Calculated properties

r²SCAN gives BaAgIn2Sn [I4mm] a Ba 5p electron count per atom (filled states) of 6.0, an E_F-referenced center of mass of the occupied Ba 5p partial DOS of -14.06 eV, an Ag 4d electron count per atom (filled states) of 9.8, an E_F-referenced center of mass of the occupied Ag 4d partial DOS of -5.16 eV, an In 5s electron count per atom (filled states) of 1.3 and an E_F-referenced center of mass of the occupied In 5s partial DOS of -5.19 eV.
r2SCAN+rVV10 predicts that Br₅Fr₃Rb₂ [C2/m] has a Rb 4p electron count per atom (filled states) of 6.0, a centre of gravity of the occupied Rb 4p states with respect to the top of the valence band of -8.77 eV, a Br 4p electron count per atom (filled states) of 5.8 and a centre of gravity of the occupied Br 4p states with respect to the top of the valence band of -0.31 eV.
r2SCAN+rVV10 gives Sr3Bi2 [I-42d] a Bi 6s electron count per atom (filled states) of 1.8, a centre of gravity of the occupied Bi 6s states with respect to the top of the valence band of -9.84 eV, a Bi 6p electron count per atom (filled states) of 4.9 and a centre of gravity of the occupied Bi 6p states with respect to the top of the valence band of -1.28 eV.
r²SCAN gives IrMg₆Pd₂ [P3̄m1] an Ir 5d electron count per atom (filled states) of 8.8, an E_F-referenced center of mass of the occupied Ir 5d partial DOS of -2.12 eV, a Pd 4d electron count per atom (filled states) of 9.6 and an E_F-referenced center of mass of the occupied Pd 4d partial DOS of -3.26 eV.
r2SCAN+U predicts that BaCr₂O₈Sr₂ [C2] has a Ba 5p electron count per atom (filled states) of 5.9, a centre of gravity of the occupied Ba 5p states with respect to the top of the valence band of -12.05 eV, a Cr 3d electron count per atom (filled states) of 3.9, a centre of gravity of the occupied Cr 3d states with respect to the top of the valence band of -5.08 eV, an O 2p electron count per atom (filled states) of 4.9 and a centre of gravity of the occupied O 2p states with respect to the top of the valence band of -4.10 eV.
r²SCAN predicts that IrMgNbZn [F4̄3m] has a Nb 4d electron count per atom (filled states) of 4.8, a centre of gravity of the occupied Nb 4d states with respect to the top of the valence band of -2.47 eV, an Ir 5d electron count per atom (filled states) of 8.2, a centre of gravity of the occupied Ir 5d states with respect to the top of the valence band of -3.12 eV, a Zn 3d electron count per atom (filled states) of 10 and a centre of gravity of the occupied Zn 3d states with respect to the top of the valence band of -7.55 eV.
r2SCAN+rVV10 gives ORb₂S₂Si [C2/m] a Rb 4p electron count per atom (filled states) of 6.0, a centre of gravity of the occupied Rb 4p states with respect to the top of the valence band of -9.85 eV, a Si 3p electron count per atom (filled states) of 1.5, a centre of gravity of the occupied Si 3p states with respect to the top of the valence band of -5.24 eV, an O 2p electron count per atom (filled states) of 5.1 and a centre of gravity of the occupied O 2p states with respect to the top of the valence band of -4.01 eV.
r²SCAN gives AlHfIr₂ [P4/mmm] an Ir 5d electron count per atom (filled states) of 8.0, an E_F-referenced center of mass of the occupied Ir 5d partial DOS of -3.30 eV, a Hf 5d electron count per atom (filled states) of 2.9, an E_F-referenced center of mass of the occupied Hf 5d partial DOS of -3.26 eV, an Al 3p electron count per atom (filled states) of 2.2 and an E_F-referenced center of mass of the occupied Al 3p partial DOS of -4.68 eV.
r2SCAN+rVV10 predicts that Rb8Au3Br4Cl [R-3m] has a Cl 3p electron count per atom (filled states) of 5.8 and a centre of gravity of the occupied Cl 3p states with respect to the top of the valence band of -1.71 eV.
r²SCAN predicts that Al₃In₂RhY₃ [P6̄2m] has an Y 4d electron count per atom (filled states) of 2.0, an E_F-referenced center of mass of the occupied Y 4d partial DOS of -1.92 eV, a Rh 4d electron count per atom (filled states) of 8.4, an E_F-referenced center of mass of the occupied Rh 4d partial DOS of -2.44 eV, an In 5s electron count per atom (filled states) of 1.1 and an E_F-referenced center of mass of the occupied In 5s partial DOS of -5.92 eV.
r2SCAN+U gives Fe₂O₉SnSr₃ [P3̄m1] a Fe 3d electron count per atom (filled states) of 5.6, an E_F-referenced center of mass of the occupied Fe 3d partial DOS of -5.85 eV, a Sn 5s electron count per atom (filled states) of 0.5, an E_F-referenced center of mass of the occupied Sn 5s partial DOS of -7.19 eV, a Sn 5p electron count per atom (filled states) of 0.9 and an E_F-referenced center of mass of the occupied Sn 5p partial DOS of -4.31 eV.
r²SCAN gives CuIn₃Sc₁₂ [P4/mmm] a Sc 3d electron count per atom (filled states) of 1.9, an E_F-referenced center of mass of the occupied Sc 3d partial DOS of -1.05 eV, a Cu 3d electron count per atom (filled states) of 9.7, an E_F-referenced center of mass of the occupied Cu 3d partial DOS of -2.87 eV, an In 5s electron count per atom (filled states) of 1.3 and an E_F-referenced center of mass of the occupied In 5s partial DOS of -5.85 eV.
r²SCAN gives CoNiTi₂ [P4/mmm] a Ti 3d electron count per atom (filled states) of 2.9, an E_F-referenced center of mass of the occupied Ti 3d partial DOS of -2.29 eV, a Co 3d electron count per atom (filled states) of 7.8, an E_F-referenced center of mass of the occupied Co 3d partial DOS of -2.65 eV, a Ni 3d electron count per atom (filled states) of 8.8 and an E_F-referenced center of mass of the occupied Ni 3d partial DOS of -2.60 eV.
r²SCAN predicts that Mg₃Pd₃Sc [R3m] has a Sc 3d electron count per atom (filled states) of 1.8, an E_F-referenced center of mass of the occupied Sc 3d partial DOS of -2.59 eV, a Pd 4d electron count per atom (filled states) of 9.5 and an E_F-referenced center of mass of the occupied Pd 4d partial DOS of -3.62 eV.
r²SCAN predicts that GaNaO₆Pb₂ [R3] has a Pb 6s electron count per atom (filled states) of 1.0, a centre of gravity of the occupied Pb 6s states with respect to the top of the valence band of -6.58 eV, a Pb 6p electron count per atom (filled states) of 0.9, a centre of gravity of the occupied Pb 6p states with respect to the top of the valence band of -2.85 eV, a Ga 4s electron count per atom (filled states) of 0.5 and a centre of gravity of the occupied Ga 4s states with respect to the top of the valence band of -5.00 eV.
r²SCAN predicts that Ti3Mo2Zn [Cmmm] has a Ti 3d electron count per atom (filled states) of 2.9, an E_F-referenced center of mass of the occupied Ti 3d partial DOS of -1.48 eV, a Mo 4d electron count per atom (filled states) of 5.6, an E_F-referenced center of mass of the occupied Mo 4d partial DOS of -1.69 eV, a Zn 3d electron count per atom (filled states) of 9.9 and an E_F-referenced center of mass of the occupied Zn 3d partial DOS of -7.10 eV.
r²SCAN gives Au₄LaY [P4/mmm] a La 5d electron count per atom (filled states) of 2.3, an E_F-referenced center of mass of the occupied La 5d partial DOS of -2.97 eV, a La 4f electron count per atom (filled states) of 0.2, an E_F-referenced center of mass of the occupied La 4f partial DOS of -2.73 eV, an Y 4d electron count per atom (filled states) of 2.2 and an E_F-referenced center of mass of the occupied Y 4d partial DOS of -3.10 eV.
r²SCAN predicts that Pd4Zn3In [R-3m] has a Pd 4d electron count per atom (filled states) of 9.5, an E_F-referenced center of mass of the occupied Pd 4d partial DOS of -3.28 eV, a Zn 3d electron count per atom (filled states) of 10, an E_F-referenced center of mass of the occupied Zn 3d partial DOS of -7.48 eV, an In 5s electron count per atom (filled states) of 1.2 and an E_F-referenced center of mass of the occupied In 5s partial DOS of -6.58 eV.
r²SCAN predicts that IrLa₂Pd [Amm2] has a La 5d electron count per atom (filled states) of 2.1, an E_F-referenced center of mass of the occupied La 5d partial DOS of -2.46 eV, a La 4f electron count per atom (filled states) of 0.2, an E_F-referenced center of mass of the occupied La 4f partial DOS of -2.08 eV, an Ir 5d electron count per atom (filled states) of 8.1 and an E_F-referenced center of mass of the occupied Ir 5d partial DOS of -2.21 eV.
r²SCAN gives GaLa₃Ni [C2/m] a La 5d electron count per atom (filled states) of 2.3, an E_F-referenced center of mass of the occupied La 5d partial DOS of -1.59 eV, a La 4f electron count per atom (filled states) of 0.2, an E_F-referenced center of mass of the occupied La 4f partial DOS of -1.20 eV, a Ni 3d electron count per atom (filled states) of 8.8 and an E_F-referenced center of mass of the occupied Ni 3d partial DOS of -1.85 eV.
r²SCAN gives CsK2AlF6 [P21/c] a Cs 5p electron count per atom (filled states) of 5.9, a centre of gravity of the occupied Cs 5p states with respect to the top of the valence band of -5.04 eV, a K 3p electron count per atom (filled states) of 6.0, a centre of gravity of the occupied K 3p states with respect to the top of the valence band of -9.75 eV, an Al 3p electron count per atom (filled states) of 0.5 and a centre of gravity of the occupied Al 3p states with respect to the top of the valence band of -2.47 eV.
r2SCAN+rVV10 gives Br₆CaNa₂Pb [R3] a Pb 6s electron count per atom (filled states) of 2.0, a centre of gravity of the occupied Pb 6s states with respect to the top of the valence band of -6.17 eV, a Pb 6p electron count per atom (filled states) of 1.3, a Br 4p electron count per atom (filled states) of 5.6 and a centre of gravity of the occupied Br 4p states with respect to the top of the valence band of -1.37 eV.
r²SCAN gives Nb₃Sb₂V₃ [R32] a Nb 4d electron count per atom (filled states) of 4.5, an E_F-referenced center of mass of the occupied Nb 4d partial DOS of -2.00 eV, a V 3d electron count per atom (filled states) of 4.0, an E_F-referenced center of mass of the occupied V 3d partial DOS of -1.38 eV, a Sb 5s electron count per atom (filled states) of 1.4 and an E_F-referenced center of mass of the occupied Sb 5s partial DOS of -10.73 eV.
r²SCAN gives half-Heusler PdSnZr a Sn 5p electron count per atom (filled states) of 3.1 and a centre of gravity of the occupied Sn 5p states with respect to the top of the valence band of -2.39 eV.